Computed values

When the gas-phase dissociation i-C3F7OCH3 → i-C3F7 + OCH3 (parent molecule: heptafluoroisopropyl methyl ether) is calculated with PBE0-D3(BJ)//ωB97X-D3(BJ) (remark: not checked against measurements), the bond dissociation energy at 0 K is 3.62 eV. When the gas-phase dissociative electron attachment e⁻ + EtCHO → CH2CHO⁻ + CH3 (parent molecule: propanal) is calculated with B2GP-PLYP-D3(BJ)//ωB97X-D3(BJ) (remark: not checked against measurements), the thermochemical threshold energy at 0 K is 1.67 eV. We ran rev-vdW-DF2 on the band of the antisymmetric Si-F stretch of F bonded to Si (one mode per cell) on amorphous SiO2 with 4.1 F per nm² (1.5 nm² cell) (remark: one small patch, and a learned potential made the glass) and found that its mean length of the stretching bonds is 1.581 Å. We ran transition-state theory on r²SCAN+rVV10 on the reaction MoOF4 → MoOF4* (in which the surface's Si-H bond parts) on H-terminated Si(100)-(2×1), one H per surface dimer atom (lateral cell area 1.18 nm², under 10 Pa of gas) (remark: this method missed its lab check on sticking probabilities; a higher saddle may lie on the way; a spin crossing wasn't calculated; an electron probably moves on adsorption; its electronic state is in doubt; other bonds change too; the path was followed in a higher electronic state; with estimated vibrations) and found that its log10 of the net rate per site in s⁻¹, ignoring competing reactions (150 °C) is -9.8, its log10 of the net rate per site in s⁻¹, ignoring competing reactions (250 °C) is -7.8, its log10 of the net rate per site in s⁻¹, ignoring competing reactions (350 °C) is -6.4 and its log10 of the net rate per site in s⁻¹, ignoring competing reactions (450 °C) is -5.6. We ran HISS on interstitial O in non-crystalline Ga₂O₃ (site whose q = 0 relaxed structure is a peroxide, Ga–O distances 1.88 and 2.08 Å to one O and 1.88 and 2.01 Å to its partner, n-type limit with E_F at the CBM, ½O₂ reservoir) (remark: a learned potential made the glass; not checked against measurements, and a related check on crystals missed; a single hole may be bound too weakly; one site in one model; a lower form of another sort isn't counted) and found that its formation energy (charge -1) is -0.81 eV. We ran HSE on Y on Ge's site in diamond-cubic Ge [Fd-3m] (charge -1, Y relaxed off the site) (remark: from a small supercell, whose images affect the defect strongly; rough, as an atom is too loosely held to be harmonic) and found that its stretching force constant between Y and Ge (the 3 nearest Ge among the neighbors of Y and of its starting site) is 5.3 eV/Å² and its stretching force constant between Y and Ge (the 4th nearest Ge among the neighbors of Y and of its starting site) is 4.1 eV/Å². When a Ga atom (bonded to 4 O; to 5 O without the defect; 2.26 Å from the defect) at an O vacancy (charge +2; the missing O was bonded to 1 In and 2 Ga; nearest metals In at 2.2 Å, Ga at 2.2 Å, Ga at 2.3 Å, In at 3.4 Å and Zn at 3.4 Å) in amorphous InGaZnO_x (In/Ga/Zn molar ratio 2/3/1) is calculated with HSE06 on r²SCAN geometries (remark: such values missed their lab check; a learned potential made the glass), the quadrupole coupling C_Q of ⁷¹Ga is 18.2 MHz. When O on S's site in free-standing monolayer MoSSe (Janus 2H) is calculated with dielectric-dependent range-separated hybrid r²SCAN (remark: depends on the cell's size; a charge is only barely stable; such values missed their lab check), the transition level above valence band (+1/0) is 0.07 eV, the transition level below conduction band (+1/0) is 2.53 eV and the transition level relative to the vacuum level (+1/0) is -6.27 eV. When an O atom (neighbours Ga at 1.85 Å (which has 4 O), In at 2.11 Å (5 O), In at 2.12 Å (6 O)) in amorphous InGaZnO4 of low density (4.75 g/cm³) (defect-free, quenched sample 8) is calculated with LAK ΔSCF on r²SCAN geometries (remark: not checked against measurements; a learned potential made the glass), the core-level O 1s binding-energy shift (relative to its element's mean in the defect-free film) is -0.13 eV. We ran r²SCAN-D4//ωB97X-D3(BJ) on the gas-phase dissociative electron attachment e⁻ + GeCl2(OMe) → GeCl2⁻ + OCH3 (remark: not checked against measurements) and found that its thermochemical threshold energy at 0 K is 0.17 eV. When the initial uptake of tricarbonyl(trimethylenemethane)ruthenium after the inhibitor acetylacetone (enol) (100 Pa; a layer with a one-molecule gap in each cell wherever it stays) on bare ruthenium(0001) versus amorphous SiO₂, OH coverage 4.1 nm⁻² (precursor partial pressure 10 Pa) is calculated with transition-state theory on r²SCAN+rVV10 (no better than guessing on published processes) (remark: this method missed its lab check on sticking probabilities; first steps on ideal surfaces, not a film's selectivity; one patch of a glass that a learned potential made; the reference surface relaxed to a lower form; the slab has a lower form; this approach missed its lab check on selectivity; uptake on Ru(0001) is rough), the log10 of the uptake rate on Ru(0001) over that on SiO2 (150 °C) is 7.6. When polar orthorhombic (Pca21) HfO2 with La on 3.12% of the cation sites, Sc on 3.12% of the cation sites and compensating vacancies on 1.56% of the O sites (stress-free, one quasi-random Hf30LaScO63 cell, uniform polarization reversal with oxygen crossing the cation planes, through Pbcm) is calculated with HSE06 on r²SCAN+rVV10 geometries, the calculated band gap (at the transition state) is 4.9 eV.